Calculated properties

ωB97M-V/C-PCM//B3LYP-D4 run on the aqueous cleavage of the B-O bond of B(OH)2-OSi(OH)3 (a cluster model of borosilicate glass) by water, 4 further explicit waters, in pure water, associative path (remark: this method missed its lab check; in ωB97M-V/SMD it lies below a neighboring minimum, so is no barrier from that side) finished: Gibbs energy of the second transition state relative to the separated reactants (H transfer, 25 °C) = 47.6 kJ/mol